Simulation summary

TaMoC<sub>2</sub>(11-20) surface (P-6m2, hexagonal), 7.4 Å thick film by GGA-PBEsol → surface energy 3.33 J m⁻²
cubic BAs(110) surface, 11.8 Å thick film by GGA-PBE (remark: doubtful: it includes the strain energy of another functional's geometry) → surface energy 1.48 J m⁻²